r2SCAN predicts that the (112̄0) face of C40 VSi₂ has a work function Φ of 4.30 eV. In the lab, VSi2 (P6222) shows a work function of 3.2 eV (298 K). r2SCAN gives the (10-12) surface of CrAs (P63/mmc) a work function Φ of 4.62 eV. r2SCAN+rVV10 gives the (101̄0) face of sodium indium antimonide (NaInSb) (P3̄m1, No. 164) a work function Φ of 3.19 eV. r2SCAN predicts that the (010) face of manganese copper aluminum silicide (MnCu₇Al₂Si₂) (P2/c, No. 13) has a work function Φ of 4.30 eV. PBEsol predicts that the (103) surface of MnTh2N4 (I4/mmm) has a work function Φ of 4.14 eV. r2SCAN gives the (111) surface of Mn3Ir2Al (Fd-3m) a work function Φ of 3.79 eV. r2SCAN gives the (10-10) surface of Hf2Nb2Mn6GaAl (P-3m1) a work function Φ of 4.07 eV. r2SCAN gives the (110) surface of MnCo2As (I-4) a work function Φ of 4.34 eV. r2SCAN gives the (312) face of Mn₂Be intermetallic (I4/mcm, No. 140) a work function Φ of 4.29 eV. r2SCAN gives the (100) face of Ti₂NbV intermetallic (Imm2, No. 44) a work function Φ of 4.43 eV. r2SCAN gives the (107) face of Mn₃Cu₂ intermetallic (I4/mmm, No. 139) a work function Φ of 4.09 eV. r2SCAN gives the (102) face of Ta₃Ni₄Sn₄ intermetallic (I4̄2m, No. 121) (no spin) a work function Φ of 4.54 eV. r2SCAN predicts that the (130) surface of Ti5NbNi4 (P4/m) (no spin) has a work function Φ of 4.21 eV. r2SCAN predicts that the (101) surface of SmRu2B2 (Fddd) has a work function Φ of 3.73 eV. r2SCAN predicts that the (101) surface of Th2C2Sb (C2/c) has a work function Φ of 3.25 eV. r2SCAN+rVV10 gives the (102) surface of Ag2ZnSn (P4/mmm) a work function Φ of 4.39 eV. r2SCAN gives the (101̄1) face of yttrium bismuth selenide (Y₂BiSe) (P6₃/mmc, No. 194) a work function Φ of 3.84 eV. r2SCAN predicts that the (101̄) face of hafnium tantalum gallium silicide (Hf₃TaGaSi) (C2, No. 5) has a work function Φ of 3.72 eV. PBEsol gives the (301) face of manganese iron boride (MnFe₂B) (Pnma, No. 62) a work function Φ of 4.54 eV. r2SCAN gives the (301̄) face of Fe₆SiB (P2₁/m, No. 11) a work function Φ of 4.53 eV. r2SCAN predicts that the (103) surface of LaFe2Ge2 (I4/mmm) has a work function Φ of 3.80 eV. r2SCAN gives the (100) face of D03 Fe₃Ga (Fm3̄m, No. 225) a work function Φ of 4.19 eV. r2SCAN gives the (221) face of VMo intermetallic (Fd3̄m, No. 227) a work function Φ of 4.19 eV. r2SCAN gives the (110) face of MoMn intermetallic (Pm3̄m, No. 221) a work function Φ of 4.43 eV.